Simulation summary

compound & space group & method & remark & modulus of rigidity (Hill average) [GPa] & VRH-averaged elastic modulus E [GPa] & elastic constant C11 [GPa] & elastic constant C12 [GPa] & elastic constant C44 [GPa] & isotropic Poisson ratio (VRH) \\
\hline
In4SbAs3 & P-43m, no. 215 & PBE+D3 & doubtful: the k-mesh, or the interpolation on it, may be too coarse & 19.88 & 52.46 & 66.11 & 39.62 & 26.10 & 0.320 \\